[DFT (r2SCAN)] Si vacancy with added 2 H near the interface of HfO2/SiO2 on Si(001), 3.0 Å into the Si from interface 1, the upper (001) face of Si against SiO2 (remark: one site in one model; a nearby site is lower; a lower state of another sort isn't counted; not checked against measurements): binding energy (positive if bound) relative to 2 separate atoms of interstitial H 6.5 Å into the Si (Fermi level at the VBM of Si) = 3.85 eV, binding energy (positive if bound) relative to 2 separate atoms of interstitial H 6.5 Å into the Si (Fermi level at mid-gap of Si) = 4.63 eV